Compound, Symmetry, Case, Functional, Remark, Result
HfAl3, "C2/m, No. 12", "zinc incorporated on the aluminum sublattice (ZnAl) (site 1 of 3), 1 out of 24", DFT (LDA), doubtful: it includes the strain energy of another functional's geometry, substitution energy E_sub 0.1 eV
BaHfCCl, "R3m, No. 160", -, DFT (PBEsol), -, mean density of states in a window of roughly ±0.4 eV centred on EF 0.348 states/eV per atom
TiSiO4, C2, "F substituting for O (site 4 of 5), 4.17% F", DFT (PBEsol), -, M_tot per cell 1 μB; maximum local spin moment 0.157 μB
WMo2Si6, "C222, No. 21", "(001) facet, thickness t = 13.2 Å", DFT (PBEsol), -, average distance from each atom to its closest neighbor 2.504 angstrom; slab thickness between the outermost nuclei 11.03 angstrom; minimum distance between any two atoms 2.428 angstrom
TaPO, P21/c, "(010) surface, 11.4 Å film", DFT (r2SCAN), -, calculated energy band gap 0.0 eV
Hf2S2SeTe, "P3m1, No. 156", "zirconium incorporated on the hafnium sublattice (ZrHf) (6-fold site), 1 out of 8", MACE-MPA-0 (machine-learned potential), doubtful: it includes the strain energy of another functional's geometry, substitution energy E_sub 0.1 eV
rocksalt PbSe, -, "(001) facet, thickness t = 15.5 Å", SCAN, doubtful: it includes the strain energy of another functional's geometry, surface energy 0.3 J/m²
WMoSSe3, "Pmn21, No. 31", "two-dimensional crystal, 1-layer", HSE06@PBE, -, calculated minimum vertical band gap 2.089 eV
Hf5ZrN6, C2/m, "O substituting for N (site 2 of 2), 5.56% O", DFT (PBE), -, mean density of states in a window of roughly ±0.4 eV centred on EF 0.303 states/eV per atom
MgSn3O4, "P21/m, No. 11", -, DFT (PBEsol), -, atomic volume 15 A^3/atom
TiCrC2, "R-3m, No. 166", -, DFT (PBEsol), without LO-TO splitting, highest optical phonon frequency at Γ 738 cm-1
Lu2Se3, "Immm, No. 71", "(010) facet, thickness t = 5.5 Å", PET-MAD-S 1.6 (machine-learned potential), -, surface energy 0.4 J/m²